| crystal | space group | system | method | result |
|---|---|---|---|---|
| ZnTiZr | I4mm | - | DFT-r2SCAN | V/N 18.2 Å³/atom |
| cubic double perovskite barium zinc tungstate | - | ε_biax = +3.6% in the (110) plane, all other strains zero | DD-RSH-CAM | calculated min. direct gap 5.532 eV |
| GeBiTe3 | R-3 | - | DD-r2SCANH | calculated min. direct gap 0.907 eV |
| Si7C5 | P31m | - | DFT-r2SCAN | V/N 11.7 Å³/atom |